r2SCAN+rVV10 run on OH-terminated α-cristobalite SiO2(101) with 4.9 OH nm⁻² as single silanols, reaction Ge-O-H* + GaMe3 → Ge-O-GaMe2* + CH4 (next cycle's ligand exchange; following O-H* + GeCl4 → O-GeCl3* + HCl and then O-GeCl3* + H2O → O-GeCl2(OH)* + HCl and then O-GeCl2(OH)* + H2O → O-GeCl(OH)2* + HCl and then O-GeCl(OH)2* + H2O → O-Ge(OH)3* + HCl; the grafted Ge is bonded to one O of the surface), 1.63 nm² cell (remark: this method missed its lab check on barriers) finished: ΔE‡ relative to the adsorbed reactants = 0.74 eV, ETS relative to the separated reactants = -0.13 eV, activation barrier for the reverse reaction, starting from the adsorbed products = 1.50 eV, overall Ea (max. rise from any state to a later state, incl. desorption) = 0.74 eV
rev-vdW-DF2//r2SCAN+rVV10 run on Ge(100)-(2×1):H with one H per dimer atom, etch step (*Ge)2GeI2 → the surface without it + GeI2(g) (GeI2 leaving; once the site has reacted with 1 HI), 1.28 nm² cell (remark: r2SCAN+rVV10 missed its lab check on barriers; the saddle may be that of another motion) finished: activation energy Ea = 1.16 eV, Ea,rev (from adsorbed products) = 0.08 eV, overall Ea (max. rise from any state to a later one, incl. desorption) = 1.84 eV